Simulation summary

| crystal | symmetry | case | functional | remark | result | expt. |
|---|---|---|---|---|---|---|
| Ga2AsSb | R3m | - | PBEsol | - | lattice constant a 4.168 Å; lattice constant c 40.82 Å; density 5.455 g/cm³; mean distance to the nearest neighbour 2.514 Å; shortest distance between two atoms 2.447 Å | - |
| monoclinic Y2TaNbO8 | No. 5 | neutral oxygen monovacancy (site 2 of 4), 24-atom simulation cell, with respect to the elemental phases | SevenNet-0 (machine-learned potential) | - | formation energy 6.46 eV | - |
| zinc-blende Si0.5Ge0.5 | - | substitutional cobalt impurity at the silicon site, 1 of 16 replaced | r2SCAN | - | net spin moment of the cell 1 μB; largest spin moment on one atom 1.216 μB | - |
| MoN | P63/mmc | neutral B interstitial, 32-atom cell | PBE | - | density of states within about 0.4 eV of the Fermi level 0.450 states/eV per atom | - |
| FeIr2Ni4Ge | Pmmm | Cu substituting for Ni, under -0.5% of biaxial strain in the (100) plane (on the ordered crystal's own axes), 12.5% Cu | PBE | - | lattice constant a 3.743 Å; lattice constant b 5.112 Å; lattice constant c 5.175 Å; mean distance from the doped site to its 12 nearest neighbours 2.611 Å; change in volume per atom 0.343 % | - |
| ScBiSSeTe | - | neutral tellurium-on-sulfur antisite defect (next to 2 Bi and 4 Sc) in a sheet, simulation box of 20 atoms | LDA | doubtful | electron affinity 5.15 eV | - |
| orthorhombic Sr2CuO3 (distrontium copper trioxide) | No. 71 | (100) facet, film 3.6 angstroms in thickness | PBE | - | surface energy 0.83 J/m2 | - |
| hexagonal BaFe2Al9 | No. 191 | neutral aluminum monovacancy (2-fold site), 24-atom simulation cell, with respect to the elemental phases | PET-OMat-S (machine-learned potential) | - | formation energy 2.48 eV | - |
| (110)-oriented C1b NiMnSb surface | - | film 4.1 angstroms in thickness | PBEsol | - | density of states within about 0.2 eV of the Fermi level 0.648 states/eV per atom; spin polarisation near the Fermi level 63.75 %; largest spin moment on one atom 3.733 μB | - |
| rhombohedral BiSbTe3 | No. 160 | isolated sheet, 3L | r2SCAN+rVV10 | doubtful | electron affinity 4.43 eV | - |
| (11-20)-oriented rhombohedral PbSnSTe surface | No. 160 | film 4.4 angstroms in thickness | PBE | - | electron affinity 3.43 eV | - |
| monoclinic ordered Mg0.2Zn0.8O | No. 8 | neutral zinc monovacancy (site 4 of 4), simulation box of 30 atoms | LDA | - | theoretical widest gap near the Fermi level 1.399 eV; theoretical gap between filled and empty levels 0.000 eV | Mg0.2Zn0.8O (alloy, wurtzite, P63mc): optical gap 3.75 eV (film, 300 K, nominal composition, Mg fraction 0.1725 by EDX, Tauc plot of absorption) |
| Sr2NF | R-3m | - | SevenNet-l3i5+D3(BJ) (machine-learned potential) | - | lowest optical phonon at the zone centre (negative if imaginary) 89.79 cm⁻¹ | - |
| (100)-oriented tetragonal TiNbO4 surface | No. 119 | film 5.9 angstroms in thickness | PBEsol | - | mean distance to the nearest neighbour 1.898 Å; distance between the film's outermost nuclei 4.527 Å; shortest distance between two atoms 1.791 Å | - |
| LiZn3 | P63/mmc | Ag substituting for Zn, 8.33% Ag | PBEsol | doubtful: the k-mesh, or the interpolation on it, may be too coarse | density of states within about 0.4 eV of the Fermi level 0.265 states/eV per atom | - |
| cubic zinc monosulfide | - | - | PET-OMAD-S+D3(BJ) (machine-learned potential) | - | formation energy -0.87 eV/atom | formation enthalpy -202.9 kJ/mol, or -1.051 eV/atom (sphalerite, 298 K) |
| W2GeSi3 | Amm2 | (010) surface, 9.1 Å film | PBE | - | work function 4.52 eV | - |
| tetragonal Na4Fe2ZnCdAs4 | No. 121 | - | MACE-MPA-0 (machine-learned potential) | not the ground state | shear modulus (Hill average) 19.84 GPa; Young's modulus (Hill average) 49.46 GPa; highest zone-centre vibration of the computed cell 182.3 cm⁻¹; energy of mixing from Na2FeZnAs2 and Na2FeCdAs2 in the P-4m2 structure -0.377 meV/atom | - |
| (010)-oriented orthorhombic Ga2AlAs3 surface | No. 44 | film 12.1 angstroms in thickness | PBE0@PBE | - | electron affinity 3.64 eV | - |
| trigonal ordered InSe0.5S0.5 | No. 164 | - | HSE06 | - | theoretical smallest direct gap 1.350 eV | - |
| WMoN2 | P63/mmc | - | PBE | - | lattice constant a 2.864 Å; lattice constant c 11.48 Å; density 12.54 g/cm³; mean distance to the nearest neighbour 2.168 Å; shortest distance between two atoms 2.146 Å | - |
| triclinic Ba4SnPb3S8 | No. 1 | - | PET-OMat-S (machine-learned potential) | - | shear modulus (Hill average) 14.44 GPa; Young's modulus (Hill average) 36.88 GPa; highest zone-centre vibration of the computed cell 239.7 cm⁻¹; energy of mixing from BaSnS2 and BaPbS2 in the P21/c structure 1.911 meV/atom; Poisson's ratio (Hill average) 0.277; longitudinal speed of sound in a polycrystal 3.046 km/s | - |
| cubic Mo6PtAl | No. 200 | - | optB86b-vdW | - | density of states within about 0.4 eV of the Fermi level 0.689 states/eV per atom | - |
| triclinic In2Ga3As3Sb2 | No. 1 | substitutional silicon impurity at the antimony site (next to 1 Ga and 3 In), 1 of 6 replaced | PBEsol | doubtful | substitution energy 0.65 eV | - |